titanium orthosilicate (F-43m, cubic) | HSE06 hybrid DFT | theoretical max. energy gap near EF 5.846 eV | theoretical energy gap between occupied and unoccupied states 5.846 eV